Computed values

CdCu2GeTeS3 (space group Cm) / HSE06+SOC / undoped conductivity over relaxation time (best conducting, 600 K): 6e-05 ×10¹⁸ per Ω m s / undoped conductivity over relaxation time (best conducting, 900 K): 0.0055 ×10¹⁸ per Ω m s / undoped conductivity over relaxation time (second, 600 K): 5.1e-05 ×10¹⁸ per Ω m s / undoped conductivity over relaxation time (second, 900 K): 0.0044 ×10¹⁸ per Ω m s / undoped conductivity over relaxation time (third, 600 K): 3.7e-05 ×10¹⁸ per Ω m s / undoped conductivity over relaxation time (third, 900 K): 0.0033 ×10¹⁸ per Ω m s
Ba3Al2P4 (space group C2/c) / r2SCAN+SOC / undoped Seebeck coefficient with scattering by density of states (900 K): 31 μV/K
Zr3AlN (space group Cmcm) / r²SCAN / superconducting gap: 0.035 meV / London penetration depth: 62 nm / coherence length: 1800 nm / Sommerfeld coefficient with phonon enhancement: 8.5 mJ/(K² mol of formula units) / states of both spins at Fermi level: 0.53 per eV per atom / plasma energy: 3.7 eV
CrSr2O3Br (space group P4/nmm) / r2SCAN+U+rVV10 / mean on site force constant (Sr): 125 N/m / mean on site force constant (Cr): 346 N/m / mean on site force constant (O): 170 N/m / mean on site force constant (Br): 64 N/m